According to DFT (r2SCAN), LiNdTiO₄ (P4/nmm) (remark: may include the filling of a band) has an extraction voltage of the most weakly bound Li atom of 4.60 V and a binding energy Eb of the least strongly bound lithium atom of 4.60 eV.
According to DFT (r2SCAN), LiNd₂RuO₆ (P2₁/c) (remark: may include the filling of a band) has an extraction voltage of the most weakly bound Li atom of 4.62 V and a binding energy Eb of the least strongly bound lithium atom of 4.62 eV.